Calculated properties

MACE-MPA-0 (machine-learned potential) predicts that HfZrTi2Al3 (space group Amm2) has an energy of mixing ΔE_mix (reference states: Hf2Ti2Al3 and Zr2Ti2Al3, both in space group P6/mmm) of 0.027 meV atom⁻¹.